bare Cu(111) plus 9.1 Cl/nm², one impact of a neutral 15 eV Ar atom, perpendicular incidence, aimed 0.1 Å off the highest Cu atom, path 1.83 Å from Cl (1.6 Å above the top) and 1.97 Å from Cl (1.6 Å above the top), substrate at 0 K, depths from the host's highest atom, positive downward, negative above by r2SCAN molecular dynamics (remark: one trajectory, not a mean) → kinetic energy of the substrate at t = 1.3 fs 0.00 eV, kinetic energy of the substrate at t = 8.9 fs 0.00 eV, kinetic energy of the substrate at t = 16.7 fs 0.01 eV, kinetic energy of the substrate at t = 25 fs 0.32 eV, kinetic energy of the substrate at t = 31 fs 1.40 eV, kinetic energy of the substrate at t = 38.9 fs 4.41 eV
α-phase Al2O3(0001), bare, one impact of a neutral 25 eV Ar atom, incident along the normal, aimed at a point 0.1 Å from the highest Al atom, on a line that passes 0.10 Å from Al at the top and 1.61 Å from O 0.1 Å below the top, slab at 0 K, depths below the host's highest atom, negative above it by r2SCAN molecular dynamics (remark: one trajectory, not a mean) → kinetic energy of the substrate at t = 1.2 fs 0.00 eV, kinetic energy of the substrate at t = 7.1 fs 0.00 eV, kinetic energy of the substrate at t = 13 fs 0.00 eV, kinetic energy of the substrate at t = 18.9 fs 0.02 eV, kinetic energy of the substrate at t = 26.3 fs 7.19 eV, kinetic energy of the substrate at t = 65.4 fs 9.99 eV
TiN(100) surface without adsorbates, one impact of a neutral 5 eV H atom, impinging along the normal, 0.1 Å from the highest Ti atom, its line 0.10 Å from an Ti 0.2 Å down and 0.10 Å from an N 2.2 Å down, 0 K slab, depth counted downward from the host's highest atom, negative above it by r2SCAN molecular dynamics (remark: one trajectory, not a mean; leaves out the loss to the electrons, which may be larger) → kinetic energy of the substrate at t = 11 fs 0.25 eV, kinetic energy of the substrate at t = 52.2 fs 0.14 eV
fluorine-terminated silicon (100) in the 2×1 reconstruction (one F at each end of every dimer), one impact of a neutral 75 eV Ar atom, along the surface normal, aimed 0.1 Å off the outermost atom (F), line of flight 0.11 Å from F located 1.5 Å above the top and 0.60 Å from Si at the top, substrate at 0 K, depths positive below the host's highest atom, negative above by r2SCAN molecular dynamics (remark: one trajectory, not a mean) → kinetic energy of the substrate at t = 29.7 fs 65.42 eV, kinetic energy of the substrate at t = 46.6 fs 49.28 eV, kinetic energy of the substrate at t = 103.6 fs 29.54 eV, kinetic energy of the substrate at t = 214.6 fs 16.40 eV, kinetic energy of the substrate at t = 337.6 fs 13.71 eV, kinetic energy of the substrate at t = 409.6 fs 14.02 eV
Mo(110) surface with θ_O = 0.5 ML in threefold hollow sites and (2×1) order, one impact of a neutral 25 eV Xe atom, incident along the normal, on a line that passes 0.97 Å from Mo 0.1 Å below the top and 1.70 Å from Mo at the top, slab at 0 K, depths below the host's highest atom, negative above it by r2SCAN molecular dynamics (remark: one trajectory, not a mean) → kinetic energy of the substrate at t = 454.1 fs 5.47 eV, kinetic energy of the substrate at t = 580.1 fs 4.36 eV
bare W(110) plus 14.2 F/nm², one impact of a neutral 15 eV Ar atom, normal incidence, trajectory passing 1.68 Å from a F atom 1.6 Å above the top and 1.37 Å from a F atom 1.3 Å above the top, slab at 0 K, depth measured down from the host's highest atom, negative above it by r2SCAN molecular dynamics (remark: one trajectory, not a mean) → kinetic energy of the substrate at t = 1.3 fs 0.00 eV, kinetic energy of the substrate at t = 8.9 fs 0.00 eV, kinetic energy of the substrate at t = 16.6 fs 0.04 eV, kinetic energy of the substrate at t = 26.2 fs 1.53 eV, kinetic energy of the substrate at t = 40.2 fs 3.65 eV, kinetic energy of the substrate at t = 57.2 fs 5.80 eV
bare Ru(0001), one impact of a neutral 25 eV Kr atom, incident along the normal, on a line that passes 0.77 Å from Ru at the top and 1.30 Å from Ru 2.0 Å below the top, slab at 0 K, depths below the host's highest atom, negative above it by r2SCAN molecular dynamics (remark: one trajectory, not a mean) → kinetic energy of the substrate at t = 1.3 fs 0.00 eV, kinetic energy of the substrate at t = 9.8 fs 0.00 eV, kinetic energy of the substrate at t = 18.4 fs 0.00 eV, kinetic energy of the substrate at t = 27 fs 0.01 eV, kinetic energy of the substrate at t = 36.1 fs 0.52 eV, kinetic energy of the substrate at t = 40.6 fs 3.05 eV
a-SiO2 with 1.4 free OH/nm², one impact of a neutral 25 eV Ne atom, incident along the normal, aimed at a point 0.1 Å from the highest Si atom, on a line that passes 1.28 Å from O at the top and 1.96 Å from H 0.1 Å above the top, slab at 0 K, depths below the host's highest atom, negative above it by r2SCAN molecular dynamics (remark: the total energy wasn't well conserved; one trajectory, not a mean; a learned potential made the glass) → kinetic energy of the substrate at t = 30.1 fs 10.99 eV, kinetic energy of the substrate at t = 37.6 fs 9.92 eV, kinetic energy of the substrate at t = 45.1 fs 7.44 eV, kinetic energy of the substrate at t = 85.6 fs 7.29 eV, kinetic energy of the substrate at t = 247.2 fs 7.50 eV